First-principles data

Cu4Al2Ca (I4/mmm), on the lattice of CaMg2Cu4 by DFT (r2SCAN) → resistivity ρ at 300 K 16.9 uOhm cm
Al5P3As2 (R3m), -2.4% biaxial strain in the (0001) plane by GFN1-xTB (tight binding) → atomic volume 20.7 A^3/atom
AgNi3AuSn (R3m) by hybrid DFT (HSE06) → D(E) averaged from about 0.4 eV below to about 0.4 eV above E_F 0.557 states/eV per atom, highest phonon frequency at q = 0 for the cell used in the calculation 306.3 cm⁻¹
NbLi5O5 (C2/m) by DFT (r2SCAN) → atomic volume 9.7 A^3/atom